We ran r²SCAN with the gap of HSE06, with independent particles on the gold oxide AuO (I4₁/a) and found that its optical constant k of the film at 193 nm is 1.36 and its Re(ñ) of the film at 193 nm is 2.29.